{"compound": "Na3Al3(BO3)4", "space_group": "I-43d", "method": "r²SCAN", "ε_s": 5}
{"compound": "LaCo2B2", "space_group": "I4/mmm", "method": "r²SCAN", "phonon-limited resistivity at 300 K along the most conductive direction (r2SCAN) [μΩ·cm]": 19.00, "resistivity ratio of the least conductive to the most conductive direction at the r2SCAN level": 1.39, "electrical resistivity due to phonon scattering at 77 K, calculated with Ziman's formula and the r2SCAN functional [μΩ·cm]": 2.92, "temperature coefficient of resistivity (TCR) due to electron-phonon scattering at 300 K, calculated with r2SCAN [% per K]": 0.42, "τ_Drude(300 K) [fs]": 14.4, "plasma energy ħω_p (r2SCAN) [eV]": 3.82}
{"compound": "Ba2TiO3(TeO3)", "space_group": "R3m", "method": "a calculation of effective masses (r2SCAN on HSE06's structure, without spin-orbit coupling)", "average hole effective mass (r2SCAN) [m0]": 1.00, "conduction-band density of states effective mass [m0]": 1.43, "smallest principal value of the conduction-band effective mass tensor [m0]": 1.57, "electron effective mass in the heaviest direction [m0]": 1.75, "vertical energy gap from the conduction band edge to the next band up [eV]": 0.26, "density of states effective mass of holes m_dh [m0]": 0.98}
{"compound": "SrSbSe2F", "space_group": "P2_1/c", "method": "r2SCAN+rVV10", "V/N [A^3/atom]": 25}
{"compound": "FrB3O5", "space_group": "C2/c", "method": "r²SCAN", "net spin moment [Bohr magnetons per atom]": 0.0}
{"compound": "spinel ZnGa2O4", "space_group": "Fd-3m", "method": "HSE", "theoretical band gap [eV]": 4.5}
{"compound": "Ir3Pt2B", "space_group": "R3m", "method": "r²SCAN", "formation energy per atom [eV per atom]": 0.0}
{"compound": "α-sodium metaaluminate", "method": "r²SCAN", "remark": "without LO-TO splitting", "maximum zone-center phonon frequency (no LO-TO splitting) [cm-1]": 680}